First-principles data

## wurtz-stannite Cu2MgSiS4, Lu_Mg defect, substituted fraction x = 1/4
DFT (PBEsol) results
ΔE_sub: 0.42 eV

## orthorhombic ordered Ge0.75Si0.25 (Pmma), Sb_Ge defect (site 1 of 3), substituted fraction x = 1/24
DFT (PBEsol) results
remark: doubtful
ΔE_sub: 0.86 eV

## monoclinic NbRbS3 (Cm), Bi_S defect (site 3 of 4), substituted fraction x = 1/18
DFT (PBEsol) results
ΔE_sub: 1.82 eV

## monoclinic Al2Ag2SSe3 (C2), I_S defect, substituted fraction x = 1/4
hybrid DFT (HSE06) results
remark: doubtful: it includes the strain energy of another functional's geometry
ΔE_sub: 2.77 eV

## orthorhombic GaB4P5 (Imm2), Al_B defect (site 1 of 2), substituted fraction x = 1/12
PET-MAD-S 1.6 (machine-learned potential) results
ΔE_sub: 0.50 eV

## triclinic Al2Ga5As5Sb2 (P1), Hg_Ga defect (site 1 of 5), substituted fraction x = 1/10
PET-OMat-S (machine-learned potential) results
ΔE_sub: 1.11 eV

## HfTi2VN4 (P4mm), Sn substituting for Ti (site 1 of 2), 1 in 8
DFT (PBEsol) results
ΔE_sub: 6.63 eV

## tetragonal Al3Pt4MgCa2 (P-4m2), In_Mg defect, substituted fraction x = 1/4
vdW-DF2 results
remark: doubtful: it includes the strain energy of another functional's geometry
ΔE_sub: 1.01 eV